Calculated properties

We ran HSE on interstitial Sc in diamond cubic Si in Fd-3m (charge +2, spin 1/2, about C3v symmetry, nucleus: Si with 4 Si at 2.34 to 2.48 Å and 1 Sc at 2.83 Å, 2.83 Å from the atom with the most spin, mean of 3 alike) and found that its net spin on the atom (in its Voronoi cell) is 0.068 electrons, its net s spin on the atom (in its PAW sphere) is 0.001 electrons and its net p spin on the atom (in its PAW sphere) is 0.022 electrons.
We ran transition-state theory on optB88-vdW//r2SCAN+rVV10 on the reaction Ru(EtCp)2 → C14H17Ru* + H* (by C-H scission; Ru(EtCp)2 = bis(ethylcyclopentadienyl)ruthenium) at a full inhibitor layer of bis(dimethylamino)dimethylsilane (bound by SiMe2(NMe2)2 → SiC4H12N* + C2H6N*; 1.3 per nm²), less one molecule per cell, on pristine W(110) (1.48 nm² cell, gas at 10 Pa) (remark: not checked against measurements; with estimated vibrations) and found that its Arrhenius activation energy of the reaction from the adsorbed state (250 °C) is 0.66 eV, its log10 of the rate constant of the reaction from the adsorbed state in s⁻¹ (250 °C) is 6.7, its log10 of the reverse rate constant in s⁻¹ (250 °C) is 4.7 and its log10 of the reaction probability per collision (250 °C) is 0.0.
We ran ωB97M-V//ωB97X-D3(BJ) on cleavage of the SnCl₃–F bond in gas-phase SnFCl₃ (remark: not checked against measurements) and found that its bond dissociation energy at 0 K is 4.60 eV.
When a free-standing wurtzite (P6_3mc) GaN(10-10) slab with 8 cation layers (bare) is calculated with one-shot HSE06 on r2SCAN+rVV10 orbitals and geometries (remark: not checked against measurements; the k-mesh can miss a band edge), the ionisation energy (mean of both faces) is 6.51 eV, the electron affinity (mean of both faces) is 3.60 eV and the theoretical band gap (counting any surface states) is 2.91 eV.
We ran PBE0-D3(BJ) on the gas-phase reaction InH2(CF3) → InH2 + CF3 (remark: not checked against measurements) and found that its bond dissociation enthalpy at 298 K is 249.3 kJ/mol and its reaction entropy at 298 K and 1 bar is 143 J/(mol K).
When acetylacetone (enol) adsorbed on aminated monoclinic HfO2(001), with 3.8 bridging NH2 and 3.8 bridging OH per nm² (coverage 0.95 per nm², reacted: split into C5H7O2 (on Hf) and H (on N), 1 O-H bond opened) is calculated with HSE06-D3//r2SCAN+rVV10 (remark: not checked against measurements; the surface is metastable, as it has a lower form; other products may be lower), the reactive adsorption energy from the gas (negative if exothermic) is -1.80 eV.
We ran HSE on an interstitial sulfur atom inside an isolated WS₂ monolayer (2H polytype) with both in-plane lattice constants expanded by 2% (remark: the same atoms are lower as another defect; an unsure charge correction; such values missed their lab check) and found that its transition level above valence band (0/-2) is 2.29 eV, its transition level below conduction band (0/-2) is -0.41 eV and its transition level relative to the vacuum level (0/-2) is -3.74 eV.
We ran PBEsol ΔSCF on HSE06 geometries on the mean line of the regular Si atoms inside the amorphous SiO2 on the channel's lower face in a stack of HfO2/SiO2 on Si0.75Ge0.25(001) strained to Si (remark: one small model of the interface; the alloy is an ordered stand-in; the frozen core made Si's shifts 12% too large in test molecules; includes this model's interface dipole) and found that its core-level Si 2p binding-energy shift (relative to the mean line inside the Si0.75Ge0.25) is 3.61 eV.
When a C atom (in C6H16HfN2; bonded to 3 H and N; one of 2 alike) of the adsorbed product of the step O-H* + O-Hf(NEtMe)3* → (O)2Hf(NEtMe)2* + HNEtMe (earlier: Hf(NEtMe)4 binds at O-H and loses NEtMe as HNEtMe) on OH-terminated α-cristobalite SiO₂(101) bearing 4.9 single Si–OH groups per square nanometer (coverage 0.61 per nm²) is calculated with HSE06 ΔSCF on r2SCAN+rVV10 geometries (remark: not checked against measurements; the product may have lower forms), the core-level C 1s binding-energy shift (relative to C bonded to 3 H and N in gaseous Hf(NEtMe)4) is 0.48 eV.
We ran PBE0-D3(BJ)/SMD//B3LYP-D4 with 12 explicit outer waters on the aqueous equilibrium [LaF5(H2O)]²⁻ ⇌ [LaF5(OH)]³⁻ + H⁺ (remark: the same calculation in ωB97M-V/SMD missed its lab check; the method's mean absolute error on like measurements is 2.2 log units) and found that its pKa at 25 °C is 12.5.
We ran ωB97M-V//ωB97X-D3(BJ) on the dissociation of SiF⁻ into Si⁻ and F in the gas phase (remark: not checked against measurements) and found that its dissociation energy at 0 K is 5.59 eV.
We ran optB86b-vdW on a parallel bilayer of WSe2 sliding from AbA BcB to AbA CaC stacking (at +4% biaxial strain, sites lettered from the bottom, anions in capitals) (remark: not checked against measurements) and found that its lattice constant (fixed at the lone layer's with this strain) is 3.429 Å, its change in the electrostatic potential step (vacuum above minus below) is 131.7 mV, its switchable 2D polarization (half the magnitude of the change in the vertical dipole per area) is 0.583 pC/m, its 2D elastic constant C11 of one layer is 93.3 N/m and its 2D elastic constant C12 of one layer is 18.0 N/m.